DFT results

| Crystal | Symmetry | System | Functional | Mean distance from Ca to its 2 nearest neighbours [Å] |
|---|---|---|---|---|
| Sr₂Ca₂As₂O | Cmm2 | 2 + 2 superlattice | r²SCAN | 2.578 |